Computed values

[PBEsol] monoclinic CoGeNiSi (P2₁/m): DOS within ~0.2 eV of EF = 0.378 states/eV per atom
[WC] La4B2N5 (C2/m), -0.8% uniaxial strain along [100]: DOS within ~0.4 eV of EF = 0.143 states/eV per atom